Task: estimate the HSE06 ΔSCF on r2SCAN+rVV10 geometries result for an N atom (in C8H25N4Sn; bonded to 2 C and Sn; one of 2 alike) of reacted Sn(NMe2)4 (turned into C8H25N4Sn (with H from the slab, on O)) on amorphous SiO2 with 4.1 OH per nm² (coverage 0.69 per nm²) (remark: not checked against measurements; one small patch, and a learned potential made the glass; the surface is metastable, as it has a lower form; other products may be lower).
Answer: N 1s core-level shift relative to N bonded to 2 C and Sn in gas-phase Sn(NMe2)4 -0.15 eV

Q: What does PBEsol on HSE06 geometries give for Mg on Si's site in β-Si3N4 [P63/m] (charge -1, spin 1/2, about Cs symmetry, nucleus: Si with 4 N at 1.73 to 1.74 Å, 3.34 Å from the atom with the most spin, mean of 4 alike)?
A: The Voronoi spin population of the atom is 0.001 electrons.